{"compound": "amorphous HfO2 with 6.7 F per nm²", "system": "surface Hf atom (bonded to 5 O and F, and to F of the adsorbate; 3.4 Å below the adsorbate-free surface's top heavy atom) beside intact adsorbed CHF3, coverage 0.84 per nm²", "method": "HSE06 ΔSCF on r2SCAN+rVV10 geometries", "remark": "its lab check passed, but had no case like this; one small patch, and a learned potential made the glass; the surface is metastable, as it has a lower form; less sure for a transition metal in a compound", "core-level Hf 4f7/2 binding-energy shift (relative to the substrate's own line) [eV]": 0.78}